Calculated properties

The (10-11) surface of Mn3Ge (P63/mmc) (15.0 Å film) was studied in PET-OMat-S (machine-learned potential), where its surface energy equals 1.9 J/m2.